Simulation summary

## Ca3As2P (P-62m), under uniaxial strain of -0.75% in the [0001] direction
SevenNet-0 (machine-learned potential) results
remark: without LO-TO splitting
highest optical phonon frequency at Γ: 396 cm^-1